DFT results

CdHg2MgS4 (I-42m, No. 121), Cu at an interstitial site by the study of a defect (r2SCAN+rVV10, against HSE06's band edges) => defect formation energy E_f (E_F at midgap, most favorable chemical potentials) 0.38 eV, interstitial formation energy at mid-gap (elemental reference) 0.26 eV
La3O12Sb5 (I-43m, No. 217), Sb-site Mg by the study of a defect (r2SCAN, against HSE06's band edges, with one trapped carrier's self-interaction removed) => defect formation energy E_f (E_F at midgap, most favorable chemical potentials) 1.57 eV, formation energy of the defect on its preferred site (Fermi level at midgap, most favourable chemical potentials) 0.89 eV
Si2Se (Cmcm), interstitial N by the study of a defect (r2SCAN+rVV10, against HSE06's band edges) => defect formation energy E_f (E_F at midgap, most favorable chemical potentials) 2.71 eV, interstitial formation energy at mid-gap (elemental reference) 0.37 eV
Mg4Nb2O9 (P-3c1, No. 165), Na at an interstitial site by the study of a defect (r2SCAN, against HSE06's band edges, with one trapped carrier's self-interaction removed) => defect formation energy E_f (E_F at midgap, most favorable chemical potentials) 0.68 eV, interstitial formation energy at mid-gap (elemental reference) -0.49 eV
Ga4Sb2SeSn (I-42m, No. 121), Sb-site Si by the study of a defect (r2SCAN+rVV10, against HSE06's band edges) => defect formation energy E_f (E_F at midgap, most favorable chemical potentials) 0.20 eV
Na4AgCl5 (I4/m), interstitial H by the study of a defect (r2SCAN+rVV10, against HSE06's band edges) => defect formation energy E_f (E_F at midgap, most favorable chemical potentials) 2.60 eV
La3O6Sn (R-3, No. 148), Cd at an interstitial site by the study of a defect (r2SCAN, against HSE06's band edges, with one trapped carrier's self-interaction removed) => defect formation energy E_f (E_F at midgap, most favorable chemical potentials) 1.65 eV, interstitial formation energy at mid-gap (elemental reference) 1.65 eV
MgS3Zn2 (Cmc21, No. 36), P at an interstitial site by the study of a defect (r2SCAN, against HSE06's band edges) => defect formation energy E_f (E_F at midgap, most favorable chemical potentials) 3.14 eV, interstitial formation energy at mid-gap (elemental reference) 3.14 eV
vysotskite (PdS) (P42/m), interstitial H by the study of a defect (r2SCAN, against HSE06's band edges) => defect formation energy E_f (E_F at midgap, most favorable chemical potentials) 0.43 eV
Ag2HgS3SiTe (Cm, No. 8), H at an interstitial site by the study of a defect (r2SCAN+rVV10, against HSE06's band edges) => defect formation energy E_f (E_F at midgap, most favorable chemical potentials) 1.25 eV
monoclinic dysprosium oxide (C2/m, No. 12), Si at an interstitial site by the study of a defect (r2SCAN, against HSE06's band edges) => defect formation energy E_f (E_F at midgap, most favorable chemical potentials) -0.03 eV, interstitial formation energy at mid-gap (elemental reference) -0.03 eV
ordered Ga0.5Al0.5Sb (R3m, No. 160), Al-site Be by the study of a defect (r2SCAN, against HSE06's band edges) => defect formation energy E_f (E_F at midgap, most favorable chemical potentials) 0.09 eV
Zn2GeSiP4 (I-4), Bi on Si's site by the study of a defect (r2SCAN, against HSE06's band edges) => defect formation energy E_f (E_F at midgap, most favorable chemical potentials) 2.07 eV, formation energy of the defect on its preferred site (Fermi level at midgap, most favourable chemical potentials) 2.07 eV
CdSe3Zn2 (Cc, No. 9), Cd-site K by the study of a defect (r2SCAN+rVV10, against HSE06's band edges, with one trapped carrier's self-interaction removed) => defect formation energy E_f (E_F at midgap, most favorable chemical potentials) 1.68 eV, formation energy of the defect on its preferred site (Fermi level at midgap, most favourable chemical potentials) 1.68 eV
Al2O5Sr2 (Ima2, No. 46), Al-site Na by the study of a defect (r2SCAN, against HSE06's band edges, with one trapped carrier's self-interaction removed) => defect formation energy E_f (E_F at midgap, most favorable chemical potentials) -1.41 eV
brownmillerite Sr2In2O5 (Ima2), Na on Sr's site by the study of a defect (r2SCAN, against HSE06's band edges, with one trapped carrier's self-interaction removed) => defect formation energy E_f (E_F at midgap, most favorable chemical potentials) 0.87 eV
bismuth oxysulfide (Pnnm, No. 58), Bi-site Si by the study of a defect (r2SCAN, against HSE06's band edges) => defect formation energy E_f (E_F at midgap, most favorable chemical potentials) 1.92 eV
gamma-TeO2 (P212121), interstitial Li by the study of a defect (r2SCAN, against HSE06's band edges, with one trapped carrier's self-interaction removed) => defect formation energy E_f (E_F at midgap, most favorable chemical potentials) 0.81 eV, interstitial formation energy at mid-gap (elemental reference) -2.15 eV
platinum pernitride (Pa-3, No. 205), Pt-site Pd by the study of a defect (r2SCAN, against HSE06's band edges) => defect formation energy E_f (E_F at midgap, most favorable chemical potentials) 0.54 eV
ordered Mg0.25Cd0.75S (P-43m, No. 215), Mg-site Na by the study of a defect (r2SCAN+rVV10, against HSE06's band edges, with one trapped carrier's self-interaction removed) => defect formation energy E_f (E_F at midgap, most favorable chemical potentials) 0.64 eV
GeInSe3 (P-31m, No. 162), P at an interstitial site by the study of a defect (r2SCAN+rVV10, against HSE06's band edges) => defect formation energy E_f (E_F at midgap, most favorable chemical potentials) 1.72 eV, interstitial formation energy at mid-gap (elemental reference) 1.72 eV
lead zirconate (Pbam, No. 55), Zr-site Sc by the study of a defect (r2SCAN, against HSE06's band edges, with one trapped carrier's self-interaction removed) => defect formation energy E_f (E_F at midgap, most favorable chemical potentials) -0.26 eV
boron carbide (Cm, No. 8), Co at an interstitial site by the study of a defect (r2SCAN, against HSE06's band edges) => defect formation energy E_f (E_F at midgap, most favorable chemical potentials) 3.74 eV, interstitial formation energy at mid-gap (elemental reference) 3.32 eV
titanium disulfide (R-3m, No. 166), Zn at an interstitial site by the study of a defect (r2SCAN+rVV10, against HSE06's band edges) => defect formation energy E_f (E_F at midgap, most favorable chemical potentials) 0.70 eV, interstitial formation energy at mid-gap (elemental reference) -1.04 eV
stannite Cu2ZnGeS4 (I-42m), Fe on Cu's site by the study of a defect (r2SCAN, against HSE06's band edges) => defect formation energy E_f (E_F at midgap, most favorable chemical potentials) 0.63 eV
tetragonal yttrium oxyfluoride, Y-site Ca by the study of a defect (r2SCAN, against HSE06's band edges, with one trapped carrier's self-interaction removed) => defect formation energy E_f (E_F at midgap, most favorable chemical potentials) -0.28 eV
rhombohedral perovskite AlBiO3, Al-on-Bi antisite defect by the study of a defect (r2SCAN, against HSE06's band edges) => defect formation energy E_f (E_F at midgap, most favorable chemical potentials) 2.86 eV
Cu2HgSnS4 (I-42m), interstitial Ne by the study of a defect (r2SCAN, against HSE06's band edges) => defect formation energy E_f (E_F at midgap, most favorable chemical potentials) 1.52 eV, interstitial formation energy at mid-gap (elemental reference) 1.52 eV
Ag2AsCuO4 (P1, No. 1), Mg at an interstitial site by the study of a defect (r2SCAN, against HSE06's band edges) => defect formation energy E_f (E_F at midgap, most favorable chemical potentials) 2.69 eV, interstitial formation energy at mid-gap (elemental reference) -3.33 eV
Al5La3O12 (Ia-3d, No. 230), S at an interstitial site by the study of a defect (r2SCAN, against HSE06's band edges) => defect formation energy E_f (E_F at midgap, most favorable chemical potentials) 4.58 eV, interstitial formation energy at mid-gap (elemental reference) 4.52 eV
wurtzite indium arsenide, In-site Pd by the study of a defect (r2SCAN, against HSE06's band edges) => defect formation energy E_f (E_F at midgap, most favorable chemical potentials) 2.03 eV
Ag2GeTe4Zn (I-4, No. 82), Zn-site Cu by the study of a defect (r2SCAN+rVV10, against HSE06's band edges) => defect formation energy E_f (E_F at midgap, most favorable chemical potentials) 0.04 eV